{"compound": "orthorhombic CoNi4Ag3", "space_group": "Cmmm, No. 65", "method": "PET-OMat-S (machine-learned potential)", "remark": "doubtful: the cell and its end members may not have kept one structure", "excess enthalpy over a mechanical mixture of Cmmm Ni5Ag3 and Cmmm Co5Ag3 [meV per atom]": -6.172}
{"compound": "potassium trifluoromanganate (KMnF3)", "system": "thin film exposing the (100) face, about 9 Å thick, with Cl for the outermost F", "method": "HSE06", "ionization potential [eV]": 6.99}
{"compound": "tetragonal titanium trialuminide (TiAl3)", "space_group": "I4/mmm, No. 139", "system": "Ti-site Nb (Nb_Ti) (site 2 of 2), 25% Nb", "method": "GGA-PBEsol", "D(E) averaged from about 0.4 eV below to about 0.4 eV above E_F [states/eV per atom]": 0.324}
{"compound": "tetragonal Ta2Ir5RuSi4", "space_group": "I4/mmm, No. 139", "method": "GGA-PBEsol", "heat of formation [eV per atom]": -0.64}
{"compound": "tetragonal MoGeSi(101) slab", "space_group": "P4/nmm, No. 129", "system": "12.4 Å film", "method": "vdW-DF3-opt2", "calculated bandgap energy [eV]": 0.00}
{"compound": "Sc2Co3Al", "system": "thin film exposing the (10-10) face, about 9 Å thick (on the ordered crystal's own axes), with Ni for the outermost Co", "method": "LDA", "remark": "doubtful", "WF [eV]": 3.04}
{"compound": "monoclinic AgBi2S3F(010) slab", "space_group": "P21/m, No. 11", "system": "5.9 Å film", "method": "HSEsol+SOC", "ionization potential [eV]": 5.79}
{"compound": "tetragonal Ag6ZnGa", "space_group": "P4/mmm, No. 123", "system": "Ga-site Ge (Ge_Ga), 1 in 4", "method": "r²SCAN+SOC", "D(E) averaged from about 0.4 eV below to about 0.4 eV above E_F [states/eV per atom]": 0.293}